| Crystal | Symmetry | Case | Functional | Remark | Result |
|---|---|---|---|---|---|
| B1 hafnium(IV) carbide | - | ε_biax = +2% in the (001) plane | r2SCAN | without LO-TO splitting | maximum zone-center phonon frequency (no LO-TO splitting) 448 cm⁻¹ |
| GaTlSeTe | R3m, #160 | - | PBE+D3(BJ) | - | DOS within ~0.2 eV of E_F 0.114 states/eV per atom |